According to DFT-HSE06, an O vacancy near the interface of amorphous HfO2 on amorphous InGaZn4O7 (0.9 Å into the amorphous InGaZn4O7 from interface 2, at a site bonded to 1 Hf + 1 In + 2 Zn) (remark: one site in one model; shallow levels aren't counted; a nearby site is lower; a lower state of another sort isn't counted; a lower structure may be missing) has a stable charge state at the VBM of amorphous InGaZn4O7 of 2 e and a most stable charge state when E_F lies at the CBM of a-InGaZn4O7 of 0.00 e.
At the HISS level, V_O + N near the interface of a-Al2O3 on a-InGaZn4O7 (1.9 Å into the amorphous Al2O3 from interface 1) (remark: one site in one model; shallow levels aren't counted; includes a wider rearrangement of the stack) shows a stable charge state at the VBM of amorphous InGaZn4O7 of 4 e and a most stable charge state when E_F lies at the CBM of a-InGaZn4O7 of -1 e.